## fcc Ir symmetric tilt Σ5 (210)/[001] GB with Sc solute, one segregated atom for every 0.83 nm² of boundary
RPBE results
remark: the same calculation in r2SCAN missed its lab check
energy change on moving the solute from a substitutional site in bulk Ir to the most stable segregation site: -0.80 eV